{"formula": "AlInN2Ti4", "sg": "No. 187", "case": "biaxially strained by +2.4% in the (11-20) plane, cell otherwise fixed", "xc": "PET-OMAD-S (machine-learned potential)", "E_strained − E_unstrained [meV/atom]": 15.77, "mean in-plane normal stress in the tension-positive convention [GPa]": 7.372}
{"formula": "GeHfO6Zn2", "sg": "No. 146", "xc": "SevenNet-0 (machine-learned potential)", "heat of formation [eV per atom]": -2.10}